amorphous InGaZnO4 (cooled at 270 K/ps), O atom (bonded to 2 In and 2 Zn; 3.19 Å from the defect) at an O vacancy (charge 0; the missing O was bonded to 1 In, 1 Ga and 1 Zn; nearest metals Ga at 1.6 Å, In at 2.4 Å, Zn at 2.5 Å, Zn at 2.8 Å and In at 3.0 Å) by DFT (r2SCAN) (remark: not checked against measurements; a learned potential made the glass; it may ionize in a larger cell; with the core hole its sign may differ) → initial-state ΔBE(O 1s) vs. the O mean in the defect-free film -0.09 eV, defect-induced initial-state shift in the O 1s binding energy of the same atom 0.10 eV